First-principles data

Co$_{4}$GaSe$_{8}$ (F-43m)
functional: PBEsol
bulk modulus B$_{0}$: 70 GPa

Mg3Hg2Se5 (I-4m2), (100) surface, 4.3 Å film
functional: HISS
ionization potential (IP): 6.32 eV

(11-20)-oriented ZnHfN$_{2}$ surface (P3m1), 9.7 Å film
functional: HSE12
ionization potential (IP): 5.04 eV

HfTaN (P4/nmm), (100) surface, 6.5 Å film
functional: r²SCAN+D3(BJ)+SOC
N(E) within ~0.2 eV of E$_{F}$: 0.639 states/eV per atom

Pd6AlIn (Fm-3m)
functional: r²SCAN+D3(BJ)
volume per atom: 15.0 Å³ per atom

(100)-oriented LaPtAlSi$_{2}$ surface (I4mm), 10.9 Å film
functional: HISS
N(E) within ~0.2 eV of E$_{F}$: 0.232 states/eV per atom

Y$_{2}$Pt$_{6}$Al (C2/m)
functional: r²SCAN+SOC
remark: doubtful: it includes the strain energy of another functional's geometry
ΔE$_{f}$: -1.12 eV per atom

MgLaCuP$_{2}$ (P3m1)
functional: MACE-MPA-0 (machine-learned potential)
lowest optical-branch frequency at the BZ center (negative for an imaginary mode): 99.09 cm^-1

Sc$_{5}$Co$_{2}$Te (Fmmm)
functional: r²SCAN+SOC
N(E) within ~0.4 eV of E$_{F}$: 0.875 states/eV per atom

TiAlV$_{2}$C$_{4}$ (C2/m)
functional: PBEsol
volume per atom: 9.1 Å³ per atom

alpha-strontium metasilicate, Y-for-Sr substitution (site 1 of 2), 1 in 6
functional: HSE06
calculated width of the largest electronic gap close to E$_{F}$: 6.017 eV
calculated electronic gap between occupied and empty levels: 0.000 eV

Fe2Co2PtNi7 (P4/mmm), Pb substituting for Pt, 1 in 4
functional: MACE-MPA-0 (machine-learned potential)
energy of substitution: 1.18 eV

Hf3TiTe8, Se substituting for Te (next to 3 Hf) in a sheet, 1 in 24
functional: r2SCAN
energy of substitution: -0.84 eV

FeMn4CoPt4 (Amm2)
functional: r2SCAN
remark: doubtful
volume per atom: 14.4 Å³ per atom

BaTaSbO$_{6}$ (P312)
functional: PBEsol
ΔE$_{f}$: -2.52 eV per atom

(100)-oriented VW$_{4}$Si$_{3}$ surface (I4/mcm), 9.6 Å film
functional: PBEsol
N(E) within ~0.2 eV of E$_{F}$: 0.695 states/eV per atom

HfTiBi (Pnma), neutral Bi vacancy, 24-atom cell, from the pure elements
functional: HSE06
remark: doubtful: it includes the strain energy of another functional's geometry
E$_{f}$: 2.64 eV

(010)-oriented ordered Ba$_{0.5}$Sr$_{0.5}$Ge surface (Pmc2$_{1}$), 12.5 Å film
functional: PBEsol
specific surface energy: 0.72 J/m^2

VPd$_{8}$ (I4/mmm), Au-for-Pd substitution (next to 10 Pd and 2 V), 1 in 24
functional: r2SCAN
N(E) within ~0.4 eV of E$_{F}$: 0.974 states/eV per atom

(001)-oriented ReO3-type calcium zirconium hexafluoride surface, 12.8 Å film
functional: LDA
ionization potential (IP): 9.37 eV

(10-10)-oriented SrNiCu$_{2}$ surface (R-3m), 5.9 Å film
functional: HSE06
remark: doubtful
N(E) within ~0.2 eV of E$_{F}$: 0.398 states/eV per atom

CsAlC$_{2}$O$_{6}$ (R-3), neutral interstitial Ar atom, 40-atom cell, from the pure elements
functional: PBEsol
E$_{f}$: 1.56 eV

(100)-oriented Ca$_{2}$CuF$_{8}$ surface (C2/m), 8.9 Å film
functional: GAM
net spin moment: 0.09 Bohr magnetons per atom

(001)-oriented LaGa$_{3}$ surface (C2/m), 13.9 Å film
functional: r2SCAN
specific surface energy: 1.01 J/m^2